Computed values

rev-vdW-DF2 run on Si3H8(ads) → SiH3SiH2(ads) + SiH3(ads) on HfSi(210) (Si termination, cell axes b < c < a) (remark: this method missed its lab check; an adsorbate has partly split) finished: intrinsic activation energy of the surface step, from the adsorbed reactant = 0.08 eV
RPBE//rev-vdW-DF2 run on decomposition of surface-bound Rh(CH2CHCH2)(CO)2 to surface-bound Rh(CH2CHCH)(CO)2 and H on Rh(211) with 1.9 coadsorbed CH2CHCH2 per nm², 1.07 nm² cell (remark: the layer rearranges into a higher form than its reference, and a lower one may exist) finished: intrinsic activation energy of the surface step, from the adsorbed reactant = 0.42 eV
r2SCAN+rVV10//rev-vdW-DF2 run on reaction CoCp(CO)2* → Co(cyclo[CCHCHCHCH])(CO)2* + H* on Co/Si-terminated CoSi2(110) (remark: the same calculation in rev-vdW-DF2 missed its lab check; it probably has a faster way to split) finished: intrinsic activation energy of the surface step, from the adsorbed reactant = 1.03 eV, apparent activation barrier, referenced to the gas-phase reactant = -1.08 eV
rev-vdW-DF2 run on reaction Mo(PhEt)2* → Mo(PhEt)* + PhEt* on Mo(321) precovered with 0.6 PhEt per nm², 1.67 nm² cell, PhEt: ethylbenzene (remark: this method missed its lab check on clean surfaces' barriers; an adsorbate's ring lies on the surface, and has nearly left its metal) finished: intrinsic activation energy of the surface step, from the adsorbed reactant = 0.40 eV
r2SCAN+rVV10//rev-vdW-DF2 run on dissociation of H from adsorbed SiH3OC(CH3)(CHC(CH3)(O)), leaving SiH2OC(CH3)(CHC(CH3)(O))* with H* also adsorbed, at Ir(100) (remark: the same calculation in rev-vdW-DF2 missed its lab check; a lower, chelated state may have been missed; it probably has a faster way to split; the saddle is mainly another motion than the bond's breaking) finished: intrinsic activation energy of the surface step, from the adsorbed reactant = 0.08 eV
RPBE//rev-vdW-DF2 run on SiF3CH3(ads) → CH3(ads) + SiF3(ads) on C54-TiSi2(131), Si/Ti-terminated, Miller indices referred to axes a < b < c (remark: DFT didn't follow the whole path) finished: intrinsic activation energy of the surface step, from the adsorbed reactant = 1.45 eV, apparent activation barrier, referenced to the gas-phase reactant = 1.26 eV
r2SCAN+rVV10//rev-vdW-DF2 run on CH3NN* → CH2NN* + H* on Pt(111) (remark: the same calculation in rev-vdW-DF2 missed its lab check) finished: intrinsic activation energy of the surface step, from the adsorbed reactant = 1.04 eV
optB88-vdW//rev-vdW-DF2 run on cyclo[CH2CH2CHCHCH]* dissociation to CpH* and H* over Al/Ru-terminated RuAl(110) (remark: the same calculation in rev-vdW-DF2 missed its lab check) finished: intrinsic activation energy of the surface step, from the adsorbed reactant = 0.17 eV